Calculated properties

r2SCAN+rVV10 gives the etch step (*Si)3SiCl + H(g) → (*Si)2SiHCl + *Si• (H• breaking the Si-Si back bond) on mono-Cl-terminated Si(111), one Cl per top-layer Si (1.15 nm² cell) a bond length of the newly formed Si–H bond in the product state of 1.49 Å.